Computed values

ZrPd9Cu2 (space group P4/mmm)
functional: r2SCAN meta-GGA
Zr 4d PDOS at E_F (states/eV/Zr atom): 0.43
Pd 4d PDOS at E_F (states/eV/Pd atom): 0.88
Cu 3d PDOS at E_F (states/eV/Cu atom): 0.18

Zr2IrZn (space group P21/m)
functional: r2SCAN meta-GGA
remark: metallic, and in good metals electrons carry most of the heat
B/G: 2.52
speed of longitudinal sound waves: 4.62 km s⁻¹
transverse elastic wave velocity v_t: 2.35 km s⁻¹
average speed of sound: 2.64 km s⁻¹
Θ_D: 296 K
κ_ph,min: 0.74 W/m·K